Simulation summary

| crystal | symmetry | method | remark | result |
|---|---|---|---|---|
| LaNiCu | C2/m | r2SCAN | - | formation energy from the elements -0.2 eV/atom |
| ZnMnF4 | Cc | r²SCAN+U shifted to the HSE06 gap | - | long-wavelength index of refraction 1.53; high-frequency dielectric constant 2.35; refractive index at a wavelength of 589 nm 1.55; static electronic birefringence 0.015; refractive-index anisotropy at 589 nm 0.016; V-number 72 |
| Rb2(N3)I | P4/mbm | r²SCAN+rVV10 | - | average volume of rubidium atoms by Bader partitioning 27.4 Å^3; average volume of nitrogen atoms by Bader partitioning 15.1 Å^3; average volume of iodine atoms by Bader partitioning 53.1 Å^3 |
| CsBiCuCl5 | C2/c | r²SCAN+rVV10 | - | average Cs Bader charge 0.88 e; average Bi Bader charge 1.72 e; average Cu Bader charge 0.70 e; average Cl Bader charge -0.66 e |
| Be2SnSiAs4 | I-4 | r2SCAN | - | single-crystal elastic constant C11 128 GPa; single-crystal elastic constant C12 49.4 GPa; single-crystal elastic constant C13 48.1 GPa; single-crystal elastic constant C33 127 GPa; single-crystal elastic constant C44 64.7 GPa; single-crystal elastic constant C66 66.3 GPa |
| Y8Ge5Te | I-4 | r2SCAN | - | average Y Bader charge 1.56 e; average Ge Bader charge -2.19 e; average Te Bader charge -1.58 e |
| Fe10O11F9 | Pm | r²SCAN+U | - | m*_DOS (electrons) 3.9 m_e; N_c at room temperature 2e+20 per cm³; separation between the lowest conduction band and the next one of the same spin 1.49 eV; ΔE from CBM to opposite-spin CBM 1.37 eV; hole effective mass m_h* 2.9 m_e; hole DOS effective mass 4.4 m_e |
| Au8Zn3Al2 | Cmmm | r2SCAN | - | 450 nm reflectance 69 %; 550 nm reflectance 75 %; 633 nm reflectance 78 %; 650 nm reflectance 78 % |
| LaFe4Al8 | I4/mmm | r2SCAN | metallic, and in good metals electrons carry most of the heat | carrier thermal conductivity LσT at room temperature calculated with PBEsol 13 W/m·K; B/G ratio 1.35; v_l 6.65 km/s; sound velocity v_T (shear mode) 4.06 km/s; average speed of sound 4.49 km/s; T_Debye 538 K; minimum lattice thermal conductivity 1.3 W/m·K |
| In4Ga5 | I4/mmm | r2SCAN | - | 450 nm reflectance 91 %; 550 nm reflectance 91 %; 633 nm reflectance 90 %; 650 nm reflectance 90 % |
| Mg3WRh4 | I4/mmm | r2SCAN | - | compression modulus 163 GPa |
| C14H28Al4B2Br14N4 | P-1 | r²SCAN+rVV10 | - | shortest H–C bond length 1.09 Å; shortest H–B bond length 1.18 Å; shortest N–C bond length 1.35 Å; shortest Al–Br bond length 2.27 Å |